DFT results

BiSn₃LiTe₅ (space group R3m), (112̄0) facet, 8.8 Å film; HSEsol; electron affinity 3.82 eV
BiIn2Sb3Te9 (space group Cm), sheet, 1 layer; HSE06+D3; electron affinity 4.68 eV
SnZnBa₂ (space group Fm3̄m), (110) facet, 11.6 Å film; HSE06; electron affinity 2.37 eV
Ba2CaUO6 (space group P21/c), (010) surface, 12.2 Å film; PBEsol; electron affinity 3.31 eV
Li2TeCl6 (space group P-31m), sheet, 3 layers; rVV10; electron affinity 4.84 eV
AlIn₃As₄ (space group P3m1), (112̄0) facet, 10.5 Å film; r²SCAN; electron affinity 3.96 eV
Bi₂AgSe₃Cl (space group P2₁/m), (010) facet, 8.2 Å film; PBEsol; electron affinity 4.31 eV
MgSbSe₂I (space group C2/m), (100) facet, 19.8 Å film; LDA; electron affinity 4.69 eV
IrRbPoO₆ (space group P312), (112̄0) facet, 5.5 Å film; mBEEF; electron affinity 5.94 eV
HfMnO4 (space group P2/c), (010) surface, 15.4 Å film; HSE06 (remark: not the ground state); electron affinity 5.91 eV
HgKSe (space group C2/m), (001) facet, 7.2 Å film; HSE06@PBE; electron affinity 2.20 eV
PtTeSe₄ (space group P1̄), 2D slab, 1 layer; HSEsol; electron affinity 4.54 eV
Ga₂In₂STe₃ (space group R3m), (112̄0) facet, 6.2 Å film; r²SCAN; electron affinity 4.24 eV
Si₂Te, 2D slab; N12-SX; electron affinity 3.83 eV
Fr3OI (space group P63/mmc), (10-10) surface, 7.0 Å film; r²SCAN; electron affinity 1.37 eV
PtSnHfS₆ (space group P312), 2D slab, 4 layers; r2SCAN+rVV10; electron affinity 5.05 eV